Within DFT-r2SCAN, Ga2Hf3SiTa2 in Cmcm is found to have a bulk elastic modulus of 161 GPa.